First-principles data

crystal & symmetry & system & functional & remark & ΔE$_{sub}$ [eV] \\
\hline
As$_2$Cd & I4$_1$22 & Bi$_\text{Cd}$ center, 1 out of 8 & r2SCAN+rVV10 & - & 1.59 \\
HfTa2Nb3N6 & P-6m2 & Ti substituting for Ta, 1 in 8 & HSE & - & -1.07 \\
MgMoN2 & P63/mmc & Fe substituting for Mo, 1 in 8 & r2SCAN+rVV10 & - & 3.93 \\
CdHg$_2$Te$_3$ & Pmm2 & I$_\text{Te}$ center (site 2 of 4), 1 out of 12 & GGA-PBEsol & doubtful & 0.01 \\